Calculated properties

ZrPd2Cu, (100) film, about 8 Å thick ({110} on the underlying tetragonal axes), with Ni for the outermost Cu
functional: DFT-PBEsol
remark: doubtful
average DOS within approximately ±0.2 eV of the Fermi level: 0.889 states/eV per atom

hexagonal ZrIrAs (P-62m, #189)
functional: DFT-PBEsol
average DOS within approximately ±0.2 eV of the Fermi level: 0.699 states/eV per atom
Hill-averaged shear modulus GH: 71.01 GPa
Young's modulus E in the Hill approximation: 191.2 GPa
second-order elastic constant C11: 317.6 GPa
second-order elastic constant C12: 153.3 GPa
second-order elastic constant C13: 166.0 GPa

tetragonal LaCoPdSb2(110) surface (P4/nmm, #129), 6.8 Å slab
functional: r²SCAN+rVV10
average DOS within approximately ±0.2 eV of the Fermi level: 0.733 states/eV per atom

monoclinic FePdNi4(110) surface (C2/m, #12), 12.8 Å slab
functional: OFR2
average DOS within approximately ±0.2 eV of the Fermi level: 1.017 states/eV per atom
spin polarization P close to the Fermi level: -67.35 %
largest local magnetic moment (spin contribution): 3.005 μB

Hf2PtGe2 (C2/m)
functional: DFT-HSE06
average DOS within approximately ±0.2 eV of the Fermi level: 0.238 states/eV per atom

MoVC2, (10-10) film, about 10 Å thick, with Si for the outermost C
functional: DFT-r2SCAN
average DOS within approximately ±0.2 eV of the Fermi level: 0.815 states/eV per atom

hexagonal NiSe (nickel(II) selenide) (P6_3/m, #176), (0001) surface, 7.5 Å slab
functional: GAM
average DOS within approximately ±0.2 eV of the Fermi level: 0.837 states/eV per atom

RhAl8 (I4/mmm)
functional: rev-vdW-DF2
average DOS within approximately ±0.2 eV of the Fermi level: 0.477 states/eV per atom

monoclinic NbW2MoS8 (Pm, #6), atomically thin sheet, 1L
functional: HLE17
average DOS within approximately ±0.2 eV of the Fermi level: 0.325 states/eV per atom

tetragonal Zr6C2N(101) surface (P4_2/mnm, #136), 9.5 Å slab
functional: DFT-HSE06
average DOS within approximately ±0.2 eV of the Fermi level: 0.448 states/eV per atom

MnGaB (Cmmm), (110) surface, 5.5 Å film
functional: DFT-HSE06
remark: doubtful: the cells may be in different spin or electronic states, so their differences needn't come from the stated change
average DOS within approximately ±0.2 eV of the Fermi level: 0.118 states/eV per atom
spin polarization P close to the Fermi level: 2.61 %

monoclinic MgSn2(001) surface (C2/m, #12), 8.6 Å slab
functional: BLYP
average DOS within approximately ±0.2 eV of the Fermi level: 0.281 states/eV per atom

rhombohedral MnPdTe2 (R3m, #160)
functional: DFT-HSE06
average DOS within approximately ±0.2 eV of the Fermi level: 0.363 states/eV per atom
spin polarization P close to the Fermi level: 21.59 %
largest local magnetic moment (spin contribution): 4.344 μB

In6Ga2Bi (C2/m)
functional: DFT-HSE06
remark: doubtful
average DOS within approximately ±0.2 eV of the Fermi level: 0.387 states/eV per atom

tetragonal MgCo2B2(100) surface (I4/mmm, #139), 3.4 Å slab
functional: DFT-PBEsol
average DOS within approximately ±0.2 eV of the Fermi level: 0.737 states/eV per atom

hexagonal VMoN2(11-20) surface (P-6m2, #187), 5.6 Å slab
functional: DFT-HSE06
average DOS within approximately ±0.2 eV of the Fermi level: 0.388 states/eV per atom

hexagonal LaAg3Zn2(10-10) surface (P6_3/mmc, #194), 7.9 Å slab
functional: DFT-r2SCAN
remark: doubtful: the cells may differ in a second way, such as a distortion that only some of them made, so their differences needn't come from the stated change
average DOS within approximately ±0.2 eV of the Fermi level: 0.419 states/eV per atom

tetragonal Ti5ZnSb2(100) surface (I4/mcm, #140), 10.4 Å slab
functional: r²SCAN+SOC
average DOS within approximately ±0.2 eV of the Fermi level: 1.038 states/eV per atom

orthorhombic Pt3Ni(110) surface (Pmmm, #47), 4.4 Å slab
functional: PBEsol+SOC
average DOS within approximately ±0.2 eV of the Fermi level: 1.877 states/eV per atom
largest local magnetic moment (spin contribution): 0.716 μB
largest magnitude of the atomic orbital moment μL: 0.091 μB

hexagonal Zr4GaSnC2(11-20) surface (P-6m2, #187), 8.3 Å slab
functional: DFT (LDA)
average DOS within approximately ±0.2 eV of the Fermi level: 0.597 states/eV per atom

CaY3Bi4 (P2/c), (110) surface, 11.2 Å film
functional: r²SCAN+SOC
remark: doubtful
average DOS within approximately ±0.2 eV of the Fermi level: 0.461 states/eV per atom

trigonal K2NbCl6 (potassium hexachloroniobate(IV)) (P-3m1, #164), (10-10) surface, 11.9 Å slab
functional: DFT-r2SCAN
average DOS within approximately ±0.2 eV of the Fermi level: 1.206 states/eV per atom

hexagonal Ti4SiC2S (P-6m2, #187)
functional: DFT-r2SCAN
average DOS within approximately ±0.2 eV of the Fermi level: 0.363 states/eV per atom

tetragonal MnPtCu2(100) surface (I4/mmm, #139), 7.4 Å slab
functional: DFT-HSE06
average DOS within approximately ±0.2 eV of the Fermi level: 0.236 states/eV per atom
spin polarization P close to the Fermi level: -2.59 %
largest local magnetic moment (spin contribution): 4.512 μB